Simulation summary

According to DFT-LDA, NaBiS2 (space group I41/amd) (+1.2% uniaxial strain along [100]) has an energy relative to the unstrained cell of 1.373 meV/atom and a uniaxial stress, positive in tension of 1.724 GPa.
At the PBE+U level, Na2Mn2TeO6 (space group C2/m) shows a lattice constant a of 5.621 Å, a lattice constant b of 9.368 Å, a lattice constant c of 5.888 Å and a β of the conventional cell of 109.3 °.
At the GGA-PBEsol level, rhombohedral Y2Sc2AlN5 (space group R3m, rhombohedral) (remark: doubtful: the gap is so narrow that the bands may be crossed or inverted) shows a computed smallest direct gap of 0.906 eV.
According to GFN1-xTB (tight binding), orthorhombic W2MoReS8 (space group Pmm2, orthorhombic) (+1.5% biaxial strain parallel to (010), zero out-of-plane strain) (remark: doubtful: it relaxed to a cell whose proportions differ from the given one's by over 8%) has a density of states within about 0.4 eV of the Fermi level of 0.214 states/eV per atom, an energy relative to the unstrained cell of 4.523 meV/atom and a mean in-plane stress, positive in tension of 2.812 GPa.